DFT results

When a free-standing HfO2 slab (parent phase: monoclinic P21/c, orientation: (010), cation layers: 2) (bare surfaces) is calculated with PBEsol on r2SCAN+rVV10 geometries (remark: not checked against measurements; it may have no barrier to the lower form; only metastable), the surface energy per unit area (mean of both faces) is 2.2 J m⁻², the energy with respect to the bulk monoclinic (P21/c) phase is 1804.6 meV per cation and the unsigned vacuum potential jump ΔV_vac between opposite faces is 0.01 eV.
We ran r2SCAN on r2SCAN+rVV10 geometries on a free-standing (010) slab of polar orthorhombic (Pca21) ZrO2 with 6 cation layers (polar axis: c, biaxial strain: -1.5%, adsorbates: none) (remark: not checked against measurements) and found that its surface energy per unit area (mean of both faces, relative to the equally strained crystal) is 1.9 J m⁻², its energy relative to the unstrained bulk monoclinic (P21/c) phase is 597.0 meV per cation, its energy of the equally strained parent crystal relative to the unstrained bulk monoclinic (P21/c) phase is 75.6 meV per cation and its unsigned vacuum potential jump ΔV_vac between opposite faces is 0.00 eV.
We ran one-shot HSE06 on r2SCAN+rVV10 orbitals and geometries on a free-standing (100) film of 12 cation layers cut from polar orthorhombic (Pca21) Hf0.5Zr0.5O2 (polar axis c, Hf and Zr in alternate planes, bare) (remark: not checked against measurements) and found that its surface energy per unit area (mean of both faces) is 1.5 J m⁻², its energy with respect to the bulk monoclinic (P21/c) phase is 259.5 meV per cation and its E(parent bulk) − E(monoclinic P21/c bulk) is 66.1 meV per cation.